- NaAgBi2O6 (R3): PW91 (remark: doubtful: the cell and its end members may not have kept one structure) energy of mixing from AgBiO3 and NaBiO3 in the R-3 structure -3.015 meV/atom